PET-OMat-S (machine-learned potential) run on ordered Sn0.5Ge0.5O2 in Cmmm, ε_biax = +1% in the (001) plane finished: lowest zone-center optical phonon frequency (negative if imaginary) = 79.66 cm^-1